DFT results

- LaYZr2O7 [Imma, no. 74]: r²SCAN mean interatomic distance between yttrium and its 8 nearest neighbouring atoms 2.478 Å